{"compound": "rock-salt RaSe", "space_group": "Fm-3m", "system": "temperature: 300", "method": "Boltzmann equation in r2SCAN", "lattice thermal conductivity (κ_xx + κ_yy + κ_zz)/3 at 300 K in r2SCAN [W/mK]": 4.82, "lattice contribution to the thermal conductivity along the least conducting axis at 300 K, calculated by solving the BTE with the r²SCAN functional [W/mK]": 4.82, "ratio of κ_L in the most conductive direction to that in the least conductive at 300 K (Boltzmann transport, r²SCAN)": 1.00, "average relative linewidth ⟨Γ/ω⟩ at 300 K from the r2SCAN phonon Boltzmann equation [%]": 1.81, "relative coherence contribution to the lattice thermal conductivity at 300 K (BTE, r2SCAN) [%]": 0.63}
{"compound": "high-pressure cubic PdF₂(111) surface", "method": "r²SCAN", "ionisation energy [eV]": 6.73}
{"compound": "Hf₂TiGeO₈", "space_group": "I4̄, no. 82", "method": "r²SCAN", "shear elastic modulus [GPa]": 62, "Young's modulus [GPa]": 170}
{"compound": "TaSe3", "space_group": "P21/m", "method": "r²SCAN", "width of the spectral range with hyperbolic behavior [eV]": 0.11, "CIELAB chroma C*_ab": 8, "CIE 1976 lightness (L*)": 70, "CIE a*": 4, "colour coordinate b*": 7, "minimum principal-axis plasma energy ħω_p,min [eV]": 0.69}
{"compound": "ordered ZnAs₀.₅P₀.₅", "space_group": "Pca2₁, no. 29", "method": "r²SCAN", "B_0 [GPa]": 79}
{"compound": "intermetallic Pd₅Ag₃Au₄", "space_group": "P4̄m2, no. 115", "system": "pair: Ag Au", "method": "a learned potential", "ML-potential energy change for the most favourable interchange of two atoms (ML-relaxed cells, not DFT-relaxed) [eV]": 0.03, "E(lowest other ordering) − E(crystal) from an ML potential (ML-relaxed cells without DFT relaxation, smallest cells only unless clearly negative in another) [meV per atom]": 2}
{"compound": "barium yttrium vanadium oxide Ba₂YVO₆", "space_group": "Fm3̄m, no. 225", "method": "r²SCAN", "enthalpy of formation [eV per atom]": -3.20}
{"compound": "TiMo2Te6", "space_group": "Cm", "method": "r2SCAN+rVV10", "remark": "the magnetic order is undecided", "maximum magnetic moment on an individual atom [Bohr magnetons]": 0.51, "net magnetization [T]": 0.00, "unsigned degree of spin polarisation at E_F [%]": 0.00, "lowest energy among non-FM spin configurations, referenced to FM [meV per magnetic atom]": -4}
{"compound": "cubic BN(110) surface", "method": "r2SCAN+rVV10", "specific surface energy [J/m²]": 3.32}
{"compound": "Nd2BiTe4", "space_group": "Imma", "method": "r2SCAN+rVV10, for the best-conducting or the mean polarisation", "ħω_p of the lowest plasmon (most conductive polarisation or polarisation average) [eV]": 1.53}
{"compound": "B4O3N2", "space_group": "Cm", "method": "r2SCAN+rVV10", "enthalpy of formation [eV per atom]": -2.01}
{"compound": "Li₅AgIn₄Al₂Te₁₂(110) surface", "space_group": "I4̄, no. 82", "method": "r²SCAN", "specific surface energy [J/m²]": 0.35}
{"compound": "ordered Ta₀.₅Nb₀.₅C(101̄3) surface", "space_group": "P6₃/mmc, no. 194", "method": "r²SCAN", "specific surface energy [J/m²]": 2.51}
{"compound": "HfGeO₄", "space_group": "Cmmm, no. 65", "method": "r²SCAN", "enthalpy of formation [eV per atom]": -2.71}
{"compound": "RbSi₃As₃", "space_group": "Pmn2₁, no. 31", "method": "r2SCAN+rVV10", "crystal density [g/cm3]": 3.59, "formation energy ΔE_cp relative to the most competing phases [meV per atom]": 26, "cohesive energy [eV per atom]": 3.80}
{"compound": "intermetallic Au₄Al₃", "space_group": "I4/mmm, no. 139", "method": "r²SCAN", "mean atomic volume [Å³ per atom]": 16.5}
{"compound": "La₂CuSbSe₄S", "space_group": "Pnma, no. 62", "method": "r2SCAN+rVV10", "mean atomic volume [Å³ per atom]": 24.2}
{"compound": "lithium iodide Li₁₃I₁₇", "space_group": "C2, no. 5", "method": "r2SCAN+D4", "crystal density [g/cm3]": 4.29, "formation energy ΔE_cp relative to the most competing phases [meV per atom]": 19}
{"compound": "intermetallic Tl₄PbBi₃", "space_group": "P3m1, no. 156", "method": "r²SCAN", "ρ(300 K) [uOhm cm]": 164.0}
{"compound": "Co2Al4O9", "space_group": "C2/m", "method": "r²SCAN", "enthalpy of formation [eV per atom]": -2.58}
{"compound": "Co3TiO8", "space_group": "P21/c", "system": "(011) surface", "method": "r²SCAN", "specific surface energy [J/m²]": 1.28}
{"compound": "CuGaCOCl₄", "space_group": "P1̄, no. 2", "method": "r2SCAN+D4", "crystal density [g/cm3]": 2.71, "formation energy ΔE_cp relative to the most competing phases [meV per atom]": 72}
{"compound": "copper gallium aluminum oxide Cu₃GaAl₂O₆", "space_group": "R3̄c, no. 167", "system": "temperature: 300", "method": "Boltzmann equation in PET-MAD, on a structure that the potential relaxed and DFT didn't", "direction-averaged lattice thermal conductivity at 300 K from the phonon BTE with a machine-learning interatomic potential [W/mK]": 22.92, "largest principal value of the lattice thermal conductivity tensor at 300 K (machine learning interatomic potential, phonon BTE) [W/mK]": 26.62, "min. principal κ_L (300 K, BTE, MLIP) [W/mK]": 21.08, "κ_ph anisotropy ratio (max/min, 300 K, MLFF + BTE)": 1.26, "Tr(κ_L)/3 of the isotope-pure crystal at 300 K from the phonon Boltzmann equation with an ML interatomic potential [W/mK]": 23.36, "average fractional linewidth Γ/ω at T = 300 K from the phonon BTE with an ML potential [%]": 1.21}
{"compound": "SiSe", "space_group": "Cmcm, no. 63", "method": "rev-vdW-DF2", "mean atomic volume [Å³ per atom]": 20.9}